Computed values

r2SCAN+rVV10 run on Ba3Sr2Ir (C2/c, monoclinic) finished: formation energy = -0.1 eV/atom